Computed values

Q: What does r²SCAN+SOC give for BeLi2SiTe4 (space group No. 82)?
A: The split-off energy Δso is 0.86 eV, the valence-band spin-splitting energy is 14 meV, the k-linear spin-splitting coefficient of the valence band is 0.32 eV Å, the spin splitting ΔCB is 0.00 meV and the linear spin-splitting coefficient of the conduction band is 0.06 eV Å.

Task: estimate the r²SCAN+SOC result for Ba3AsN (space group No. 12).
Answer: split-off energy Δso 0.23 eV, valence-band spin-splitting energy 0.00 meV, k-linear spin-splitting coefficient of the valence band 0.00 eV Å, spin splitting ΔCB 0.00 meV and linear spin-splitting coefficient of the conduction band 0.00 eV Å

Task: estimate the r²SCAN+SOC result for MgCa2S3 (space group No. 164).
Answer: split-off energy Δso 0.090 eV, valence-band spin-splitting energy 0.00 meV, k-linear spin-splitting coefficient of the valence band 0.00 eV Å, spin splitting ΔCB 0.00 meV and linear spin-splitting coefficient of the conduction band 0.00 eV Å

Task: estimate the r²SCAN+SOC result for In2AuLiTe4 (space group No. 121).
Answer: split-off energy Δso 0.53 eV, valence-band spin-splitting energy 7 meV, k-linear spin-splitting coefficient of the valence band 0.51 eV Å, spin splitting ΔCB 11 meV and linear spin-splitting coefficient of the conduction band 0.75 eV Å

Q: What does r²SCAN+SOC give for Ra3SeS2 (space group No. 164)?
A: The split-off energy Δso is 0.36 eV, the valence-band spin-splitting energy is 0.00 meV, the k-linear spin-splitting coefficient of the valence band is 0.00 eV Å, the spin splitting ΔCB is 0.00 meV and the linear spin-splitting coefficient of the conduction band is 0.00 eV Å.

Q: What does r²SCAN+SOC give for CuGaTeSe (space group I212121)?
A: The split-off energy Δso is 0.36 eV, the valence-band spin-splitting energy is 0.00 meV, the k-linear spin-splitting coefficient of the valence band is 0.15 eV Å, the spin splitting ΔCB is 0.00 meV and the linear spin-splitting coefficient of the conduction band is 0.13 eV Å.

Q: What does r²SCAN+SOC give for scandium(III) selenide (space group No. 12)?
A: The split-off energy Δso is 0.44 eV, the valence-band spin-splitting energy is 0.00 meV, the k-linear spin-splitting coefficient of the valence band is 0.00 eV Å, the spin splitting ΔCB is 0.00 meV and the linear spin-splitting coefficient of the conduction band is 0.00 eV Å.

Task: estimate the r²SCAN+SOC result for BeLi2GeSe4 (space group No. 82).
Answer: split-off energy Δso 0.40 eV, valence-band spin-splitting energy 6 meV, k-linear spin-splitting coefficient of the valence band 0.19 eV Å and spin splitting ΔCB 0.00 meV

Task: estimate the r²SCAN+SOC result for AlGaCdS4 (space group No. 82).
Answer: split-off energy Δso 0.074 eV, valence-band spin-splitting energy 0.00 meV, k-linear spin-splitting coefficient of the valence band 0.11 eV Å and spin splitting ΔCB 0.00 meV

Task: estimate the r²SCAN+SOC result for AlGaMgTe4 (space group No. 82).
Answer: split-off energy Δso 0.81 eV, valence-band spin-splitting energy 14 meV, k-linear spin-splitting coefficient of the valence band 0.27 eV Å, spin splitting ΔCB 0.00 meV and linear spin-splitting coefficient of the conduction band 0.06 eV Å

Task: estimate the r²SCAN+SOC result for BaThSb2 (space group R-3m).
Answer: split-off energy Δso 0.56 eV, valence-band spin-splitting energy 0.00 meV, k-linear spin-splitting coefficient of the valence band 0.00 eV Å, spin splitting ΔCB 0.00 meV and linear spin-splitting coefficient of the conduction band 0.00 eV Å

Task: estimate the r²SCAN+SOC result for AcNaTe2 (space group No. 166).
Answer: split-off energy Δso 0.88 eV, valence-band spin-splitting energy 0.00 meV, k-linear spin-splitting coefficient of the valence band 0.00 eV Å, spin splitting ΔCB 0.00 meV and linear spin-splitting coefficient of the conduction band 0.00 eV Å